Calculated properties

At the MACE-MPA-0 (machine-learned potential) level, Ag12Al5Zn (P-62m) shows a formation energy of -0.08 eV/atom. According to optB88-vdW, MoPd (Pm-3m, No. 221) (remark: doubtful: it includes the strain energy of another functional's geometry) has an energy relative to the Pmma phase of 476.8 meV/atom. At the r2SCAN level, ordered PbMg3Se3.5S0.5 (Cm, No. 8) shows a directionally averaged hole effective mass (harmonic mean) of 0.516 m0. At the r2SCAN level, MgV4Co5 (P4/mmm, No. 123) shows a unit cell dimension a of 2.896 Å, a lattice parameter c of 14.76 Å, a theoretical density of 7.013 g/cm³ and an average nearest-neighbor distance ⟨d_NN⟩ of 2.477 Å.